First-principles data

2H-MoS2 (P63/mmc) with Nb on 12.5% of the Mo sites (2.3×10²¹ cm⁻³) (bulk layered crystal, periodic array of neutral dopants, at the undoped r2SCAN+rVV10 lattice, no spin-orbit coupling) was studied in HSE06 on r2SCAN+rVV10 geometries (remark: not checked against measurements), where its energy of the conduction valley at K relative to the band edge (undoped host) equals 0.002 eV.

2H-MoS2 (P63/mmc) substitutionally doped with tantalum to 3.7×10²⁰ cm⁻³ (2% of the molybdenum sites) (bulk layered crystal, periodic array of neutral dopants, at the undoped r2SCAN+rVV10 lattice, no spin-orbit coupling) was studied in r2SCAN on r2SCAN+rVV10 geometries (remark: not checked against measurements), where its energy of the conduction valley at K relative to the band edge (undoped host) equals 0.064 eV and its change on doping in the energy of the conduction valley at K relative to the band edge equals 0.003 eV.

hexagonal MoS2 (2H, P63/mmc) with 6.25% Br occupancy of the S site (2.3×10²¹ Br atoms/cm³) (bulk layered crystal, periodic array of neutral dopants, at the undoped r2SCAN+rVV10 lattice, no spin-orbit coupling) was studied in LAK on r2SCAN+rVV10 geometries (remark: not checked against measurements; its carriers are neither clearly free nor bound), where its energy of the conduction valley at K relative to the band edge (undoped host) equals 0.039 eV.

2H-MoS2 (P63/mmc) substitutionally doped with phosphorus to 7.7×10²⁰ cm⁻³ (2.08% of the sulfur sites) (bulk layered crystal, periodic array of neutral dopants, at the undoped r2SCAN+rVV10 lattice, no spin-orbit coupling) was studied in r2SCAN on r2SCAN+rVV10 geometries (remark: not checked against measurements), where its energy of the conduction valley at K relative to the band edge (undoped host) equals 0.064 eV and its change on doping in the energy of the conduction valley at K relative to the band edge equals 0.004 eV.

2H-MoTe2 (P63/mmc) substitutionally doped with phosphorus to 5.4×10²⁰ cm⁻³ (2.08% of the tellurium sites) (bulk layered crystal, periodic array of neutral dopants, at the undoped r2SCAN+rVV10 lattice, no spin-orbit coupling) was studied in TASK on r2SCAN+rVV10 geometries (remark: not checked against measurements; its carriers are neither clearly free nor bound), where its energy of the conduction valley at K relative to the band edge (undoped host) equals 0.027 eV, its change on doping in the energy of the conduction valley at K relative to the band edge equals -0.044 eV and its depth of the valence valley at K below the valence band edge (undoped host) equals 0.038 eV.